DFT results

Q: What does r²SCAN give for an O atom (bonded to 2 Ga and 1 Zn; 3.56 Å from the defect) at interstitial H (charge -1; as a hydroxyl; nearest metals Ga at 2.4 Å, In at 2.5 Å, Zn at 2.5 Å, In at 2.8 Å and In at 2.8 Å) in amorphous InGaZnO4 (cooled at 270 K/ps) (remark: not checked against measurements; a learned potential made the glass; metals trap two of the electrons, and in HSE06 such forms are almost never as stable as charge +1; includes a lasting rearrangement of the glass; without the cell's charged background, about 0.2 eV higher per unit of positive charge; with the core hole its sign may differ)?
A: The O 1s binding energy shift in the initial-state approximation, relative to the O mean in the pristine film is 0.10 eV and the initial-state oxygen 1s core-electron binding energy minus that of the same atom without the defect is -0.16 eV.